| Formula | Symmetry | Theory | Remark | Result |
|---|---|---|---|---|
| ScYO3 | R32, No. 155 | DFT-LDA | doubtful | hole mass (harmonic mean over directions) 1.843 m_e |
| indium monotelluride | Fm-3m, No. 225 | PET-MAD-S 1.6 (machine-learned potential) | - | shear modulus (Hill average) 14.71 GPa; Young's modulus (Hill average) 39.32 GPa; elastic constant C11 71.50 GPa; elastic constant C12 24.52 GPa; elastic constant C44 10.65 GPa; Poisson's ratio (Hill average) 0.337 |